DFT results

According to optPBE-vdW, the (001) surface of Hf5C4N [I4/m] (6.9 Å film) has a WF of 3.52 eV.
At the r²SCAN level, PtCoGe [P3m1] (remark: doubtful: it relaxed to a cell whose proportions differ from the given one's by over 8%) shows a net magnetization of 0.40 Bohr magnetons per atom.
At the HSE06 level, HgZn$_2$S$_2$Se(11$\bar{2}$0) surface [#160] (3.9 Å thick film) shows an ionization potential of 6.61 eV.
At the rev-vdW-DF2 level, V$_\text{Mo}^{0}$ (site 1 of 3) in NbMo$_3$S$_4$Se$_4$ [#25] (24-atom supercell, elemental reference states) (remark: doubtful: it includes the strain energy of another functional's geometry) shows a ΔE$_f$ of 5.38 eV.
According to HSE06, the (0 0 1) surface plane of chromium palladium arsenide CrPdAs [#62] (15.1 Å thick film) (remark: doubtful: the result may have an error that comes from the set-up or the analysis) has a maximum atom-resolved spin moment of 3.616 μB.
According to r²SCAN, Pd$_7$Cu$_2$ intermetallic [#12] has an avg. distance from Cu to its 12 NNs of 2.689 Å.
At the r²SCAN level, V$_\text{N}^{0}$ (site 4 of 5) in InAl$_5$N$_5$P [#8] (periodic cell with 36 atoms) shows a maximum change in position of a host atom of 0.207 Å.
According to SCAN+rVV10, GeSiO$_4$ [#47] has a calculated largest gap near E$_F$ of 3.786 eV and a calculated gap between the highest occupied and lowest unoccupied levels of 3.786 eV.
At the LDA level, Ag$_\text{Ti}$ in Ti$_2$GaC MAX phase (substitution level 1/16) (remark: doubtful: it includes the strain energy of another functional's geometry) shows a substitution energy of 4.12 eV.
According to r²SCAN, In$_\text{V}$ (10-fold site) in strontium vanadium oxide SrV$_3$O$_7$ [#59] (substitution level 1/12) has a substitution energy of 4.31 eV.
According to PBEsol, As$_\text{Si}$ in ThCr2Si2-type NpCo$_2$Si$_2$ (substitution level 1/10) (remark: not the ground state) has a lattice parameter along the a axis of 3.809 Å, a length of lattice vector c of 9.760 Å, an average nearest-neighbor distance at the 5-coordinate dopant site of 2.343 Å and a volume change per atom of 0.601 %.
According to PBEsol, LaFe intermetallic [#166] has a lattice parameter along the a axis of 3.942 Å, a length of lattice vector c of 21.26 Å, a mass per unit volume of 6.783 g/cc, an avg. NN distance r$_{NN}$ of 2.613 Å and a shortest interatomic contact of 2.276 Å.
At the r²SCAN level, B$_\text{C}$ (next to 2 Ti and 4 Zr) in zirconium titanium carbide ZrTi$_2$C$_3$ [#139] (substitution level 1/15) shows a substitution energy of 1.47 eV.
According to r²SCAN, Ni$_\text{Co}$ in Co$_2$AuSn$_4$ intermetallic [#166] (substitution level 1/8) has a lattice parameter along the a axis of 4.170 Å, a length of lattice vector c of 26.99 Å, an average nearest-neighbor distance at the 8-coordinate dopant site of 2.652 Å and a volume change per atom of 0.214 %.
According to WC, V$_\text{Cu}^{0}$ in PdAu$_3$Cu$_2$In$_3$ intermetallic [#189] (periodic cell with 27 atoms) has a DOS within ~0.4 eV of E$_F$ of 0.359 states/eV per atom.
At the PET-OMat-S (machine-learned potential) level, the (100) surface of Ir3Zn [Imm2] (6.8 Å film) shows a specific surface energy of 2.40 J/m^2.